Simulation summary

r2SCAN+rVV10 run on CdxRh1−xSe (x = 0.625) in P63mc, No. 186, substitutionally disordered alloy (remark: The cell didn't keep the structure that is given, since its atoms moved up to 0.9 Å from their sites, so its values are those of a distorted form) finished: E_mix = 118.3 meV atom⁻¹, ΔH_mix/[x(1 − x)] = 1.010 eV per shared site, net spin magnetization = 0.02 μ_B/atom, ρ = 6.41 g/cc, volume expansion relative to Vegard's rule = -2.4 %
DFT (r2SCAN) run on Sc2O3, F migration by the interstitial mechanism, bixbyite, charge -1 (remark: this method missed its lab check) finished: migration energy for three-dimensional diffusion = 2.09 eV
DFT (r2SCAN) run on trigonal calcium magnesium nitride in P-3m1, No. 164, one calcium and one magnesium atom with their lattice sites swapped, charge: 0 finished: close anti-site pair energy = 2.06 eV
DFT (r2SCAN) run on trigonal Mg3Nb6O11(01-11) surface in P-3m1, No. 164, outermost layer Nb4O5, subsurface Mg, from the bulk band edges finished: IP = 3.6 eV